We ran B2GP-PLYP-D3(BJ)//ωB97X-D3(BJ) on the gas-phase dissociative ionization e⁻ + FeCp(CO) → Fe(CO)⁺ + Cp + 2 e⁻ (remark: not checked against measurements; spin-contaminated) and found that its thermodynamic threshold energy at 0 K is 10.24 eV.
We ran CCSD(T)//ωB97X-D3(BJ) on the gas-phase dissociative ionization e⁻ + SbH2(OEt) → SbH2⁺ + OEt + 2 e⁻ (remark: not checked against measurements; a structure keeps a stray imaginary mode) and found that its thermodynamic threshold energy at 0 K is 11.40 eV.
When the dissociative attachment process e + InH(OH) → H⁻ + In(OH) in the gas phase is calculated with PBE0-D3(BJ)//ωB97X-D3(BJ) (remark: not checked against measurements), the thermodynamic threshold energy at 0 K is 0.30 eV.
When the gas-phase ion-pair formation e⁻ + Rh(thd)(CO)2 → Rh(thd)(CO)⁻ + CO⁺ + e⁻ (thd: 2,2,6,6-tetramethyl-3,5-heptanedionato) is calculated with r2SCAN-D4//ωB97X-D3(BJ) (remark: not checked against measurements), the thermodynamic threshold energy at 0 K is 14.63 eV.
We ran ωB97M-V//ωB97X-D3(BJ) on electron-impact cracking of TiHF₃ gas to TiHF₂⁺ + F + 2e⁻ (remark: not checked against measurements) and found that its thermodynamic threshold energy at 0 K is 14.86 eV.
We ran r2SCAN-D4//ωB97X-D3(BJ) on the electron-impact fragmentation of SiCl₂Br₂ gas into the cation SiCl₂Br⁺ and the atomic anion Br⁻ (remark: not checked against measurements) and found that its thermodynamic threshold energy at 0 K is 8.31 eV.
We ran r2SCAN-D4//ωB97X-D3(BJ) on the gas-phase ion-pair formation e⁻ + hfac → CF3CCHC(O)CF3⁺ (rearranged) + O⁻ + e⁻ (parent molecule: the neutral radical of the hexafluoroacetylacetonato ligand) (remark: not checked against measurements) and found that its thermodynamic threshold energy at 0 K is 12.25 eV.
We ran r2SCAN-D4//ωB97X-D3(BJ) on the gas-phase dissociative ionization e⁻ + TiCl3(NSi2H6) → TiCl2(NSi2H6)⁺ (rearranged) + Cl + 2 e⁻ (remark: not checked against measurements) and found that its thermodynamic threshold energy at 0 K is 11.39 eV.
When the dissociative attachment process e + TiI₃ → I⁻ + TiI₂ in the gas phase is calculated with CCSD(T)//ωB97X-D3(BJ) (remark: not checked against measurements; some of this molecule's thresholds have a large triples correction), the thermodynamic threshold energy at 0 K is -0.01 eV.
We ran ωB97M-V//ωB97X-D3(BJ) on electron-impact production of O⁺ from gaseous SnO with neutral Sn and 2 free electrons in the final state (remark: not checked against measurements; an atom's spin-orbit lowering may be too small) and found that its thermodynamic threshold energy at 0 K is 19.03 eV.
When the gas-phase dissociative ionization e⁻ + FeOCl2 → FeOCl⁺ + Cl + 2 e⁻ is calculated with ωB97M-V//ωB97X-D3(BJ) (remark: not checked against measurements), the thermodynamic threshold energy at 0 K is 12.69 eV.
We ran r2SCAN-D4//ωB97X-D3(BJ) on the gas-phase dissociative electron attachment e⁻ + As(OH)3 → As(OH)2⁻ + OH (remark: not checked against measurements) and found that its thermodynamic threshold energy at 0 K is 3.10 eV.
We ran r2SCAN-D4//ωB97X-D3(BJ) on the gas-phase dissociative electron attachment e⁻ + ZnMe(NEt2) → ZnMe⁻ + NEt2 (remark: not checked against measurements) and found that its thermodynamic threshold energy at 0 K is 2.15 eV.
We ran PBE0-D3(BJ)//ωB97X-D3(BJ) on the gas-phase ion-pair formation e⁻ + SnMe3(NC4H8) → SnMe2(NC4H8)⁺ + CH3⁻ + e⁻ (ligand: pyrrolidino) (remark: not checked against measurements) and found that its thermodynamic threshold energy at 0 K is 8.69 eV.
We ran CCSD(T)//ωB97X-D3(BJ) on F atom elimination from (CF₃)₂CHOH upon gas-phase electron capture to leave the CF₃CH(CF₂)OH⁻ anion (parent molecule: hexafluoroisopropanol) (remark: not checked against measurements) and found that its thermodynamic threshold energy at 0 K is 3.63 eV.
We ran PBE0-D3(BJ)//ωB97X-D3(BJ) on the gas-phase dissociative ionization e⁻ + IrCp(PF3) → Ir(PF3)⁺ + Cp + 2 e⁻ (remark: not checked against measurements; a ground state's spin is unsure) and found that its thermodynamic threshold energy at 0 K is 11.52 eV.
We ran CCSD(T)//ωB97X-D3(BJ) on the gas-phase dissociative electron attachment e⁻ + SbEt → Sb⁻ + C2H5 (remark: not checked against measurements) and found that its thermodynamic threshold energy at 0 K is 0.85 eV.
When the electron-impact fragmentation of SnOF₂ gas into the cation SnF₂⁺ and the atomic anion O⁻ is calculated with ωB97M-V//ωB97X-D3(BJ) (remark: not checked against measurements; unsure, as CCSD(T) disagrees), the thermodynamic threshold energy at 0 K is 11.39 eV.
When F atom elimination from AlF₃(C₂H₄) upon gas-phase electron capture to leave the AlF₂(C₂H₄)⁻ anion is calculated with CCSD(T)//ωB97X-D3(BJ) (remark: not checked against measurements), the thermodynamic threshold energy at 0 K is 4.48 eV.
We ran r2SCAN-D4//ωB97X-D3(BJ) on the dissociative attachment process e + GaCl₂(OCH₂CF₃) → Cl⁻ + GaCl(OCH₂CF₃) in the gas phase (remark: not checked against measurements) and found that its thermodynamic threshold energy at 0 K is 0.60 eV.
When the gas-phase ion-pair formation e⁻ + MnMe(CO)2 → Mn(CO)2⁺ + CH3⁻ + e⁻ is calculated with ωB97M-V//ωB97X-D3(BJ) (remark: not checked against measurements), the thermodynamic threshold energy at 0 K is 8.55 eV.
We ran B2GP-PLYP-D3(BJ)//ωB97X-D3(BJ) on dissociative ionization of gaseous Mo(CO)₄(OH₂) to Mo(CO)₃(OH₂)⁺ + CO + 2e⁻ by electron impact (remark: not checked against measurements) and found that its thermodynamic threshold energy at 0 K is 9.15 eV.
We ran CCSD(T)//ωB97X-D3(BJ) on the gas-phase dissociative electron attachment e⁻ + CH2CHO → HCO + CH2⁻ (parent molecule: vinoxy radical) (remark: not checked against measurements) and found that its thermodynamic threshold energy at 0 K is 3.55 eV.
We ran B2GP-PLYP-D3(BJ)//ωB97X-D3(BJ) on the electron-impact fragmentation of WF₄Cl₂ gas into the cation WF₃Cl₂⁺ and the atomic anion F⁻ (remark: not checked against measurements) and found that its thermodynamic threshold energy at 0 K is 9.71 eV.
When the gas-phase dissociative electron attachment e⁻ + InH(OMe) → In(OMe) + H⁻ is calculated with r2SCAN-D4//ωB97X-D3(BJ) (remark: not checked against measurements), the thermodynamic threshold energy at 0 K is 0.33 eV.
We ran B2GP-PLYP-D3(BJ)//ωB97X-D3(BJ) on the gas-phase dissociative electron attachment e⁻ + Ti(NH2)2(NMe2)2 → Ti(NH2)(NMe2)2 + NH2⁻ (remark: not checked against measurements) and found that its thermodynamic threshold energy at 0 K is 3.26 eV.
When the gas-phase ion-pair formation e⁻ + AlH2(nBu) → AlH(nBu)⁺ + H⁻ + e⁻ is calculated with r2SCAN-D4//ωB97X-D3(BJ) (remark: not checked against measurements), the thermodynamic threshold energy at 0 K is 8.80 eV.
When the gas-phase dissociative electron attachment e⁻ + GaMe(SiMe3) → GaMe + SiMe3⁻ is calculated with ωB97M-V//ωB97X-D3(BJ) (remark: not checked against measurements), the thermodynamic threshold energy at 0 K is 0.30 eV.
When the CO⁺ + RuI(CO)₂ + 2e⁻ fragmentation channel of gas-phase RuI(CO)₃ under electron impact is calculated with PBE0-D3(BJ)//ωB97X-D3(BJ) (remark: not checked against measurements), the thermodynamic threshold energy at 0 K is 15.41 eV.
When the gas-phase dissociative ionization e⁻ + SeHF → SeH + F⁺ + 2 e⁻ is calculated with B2GP-PLYP-D3(BJ)//ωB97X-D3(BJ) (remark: not checked against measurements), the thermodynamic threshold energy at 0 K is 20.56 eV.
When the electron-induced dipolar dissociation of gaseous CH₃OO into O⁻ and rearranged OCH₃⁺ (parent molecule: methylperoxyl radical) is calculated with CCSD(T)//ωB97X-D3(BJ) (remark: not checked against measurements), the thermodynamic threshold energy at 0 K is 8.28 eV.
When the gas-phase dissociative electron attachment e⁻ + SbH2(OEt) → SbH(OEt) + H⁻ is calculated with B2GP-PLYP-D3(BJ)//ωB97X-D3(BJ) (remark: not checked against measurements), the thermodynamic threshold energy at 0 K is 2.16 eV.